DFT results

Within PET-OMat-S (machine-learned potential), In2GeGa2Te5 (R3m) is found to have a lowest zone-center optical phonon frequency (negative if imaginary) of 28.95 cm-1. Zr2RuNb2N5 (R3m) was studied in PET-OMAD-S (machine-learned potential), where its lowest zone-center optical phonon frequency (negative if imaginary) equals 92.35 cm-1.